Computed values

At the transition-state theory on rev-vdW-DF2//r2SCAN+rVV10 (no better than guessing on published processes) level, the initial uptake of tetrakis(dimethylamido)hafnium with no inhibitor on clean C54 TiSi2(001) versus amorphous HfO2 with 6.7 OH groups per nm² (precursor partial pressure 10 Pa) (remark: this method missed its lab check on sticking probabilities; first steps on ideal surfaces, not a film's selectivity; one patch of a glass that a learned potential made; the slab has a lower form; this approach missed its lab check on selectivity; uptake on TiSi2(001) may be too high) shows a log10(rate on TiSi2(001) / rate on HfO2) at 150 °C of 0.0, a log10(rate on TiSi2(001) / rate on HfO2) at 250 °C of 0.0 and a log10(rate on TiSi2(001) / rate on HfO2) at 350 °C of 0.2.